DFT results

barium scandium fluoride (Ba₃Sc₂F₁₂) in No. 127 was studied in r²SCAN, where its bulk modulus equals 67 GPa. Rh2SiSb in Pmn21 was studied in r²SCAN, where its formation energy per atom equals -0.63 eV atom⁻¹. Within r²SCAN+U+rVV10, titanium vanadium iodide (TiVI₆) in No. 162 is found to have an absolute value of the nuclear quadrupole coupling constant of vanadium of 0.609 MHz, a highest V NQR frequency of 0.131 MHz, an I-site Vzz of -31.0 ×10²¹ V/m², a (Vxx − Vyy)/Vzz at the I site of 0.67, an absolute value of the nuclear quadrupole coupling constant of iodine of 515 MHz and a highest I NQR frequency of 144 MHz. Within r²SCAN, the Mössbauer hyperfine parameters of 151Eu in europium magnesium germanide (Eu₃Mg₅Ge₅) in No. 62 is found to have an average isomer shift relative to EuF₃ of -10.2 mm/s. Within r²SCAN+rVV10, potassium plutonium tin sulfide (K₃Pu₃SnS₈) in No. 166 is found to have a K-site Vzz of -1.80 ×10²¹ V/m², a (Vxx − Vyy)/Vzz at the K site of 0.10, an absolute value of the nuclear quadrupole coupling constant of potassium of 2.62 MHz, a highest K NQR frequency of 1.31 MHz, a Sn-site Vzz of -0.92 ×10²¹ V/m² and a (Vxx − Vyy)/Vzz at the Sn site of 0.00. intermetallic Ba₈NiIn₂ in No. 12 was studied in r²SCAN, where its formation energy per atom equals -0.18 eV atom⁻¹. PtSSe₂Y₄ in No. 10 was studied in r²SCAN, where its abs. cross section per particle volume (small sphere in water, 400–700 nm) equals 19 μm²/μm³ and its abs. cross section per particle volume (small sphere in water, 700–1350 nm) equals 15 μm²/μm³. Within r²SCAN+rVV10, Bi₂OSe₂ in No. 36 is found to have a bulk modulus of 46 GPa.